Computed values

VASP (PBEsol with hybrid band edges) run on GaSe with Zn impurities at 10^16.55 cm⁻³, grown at 550 °C under conditions corresponding to 1 on a scale from anion-poor (0) to anion-rich (1) (remark: in holes, at the solubility limit) finished: common logarithm of the doping limit per cubic centimetre = 15.44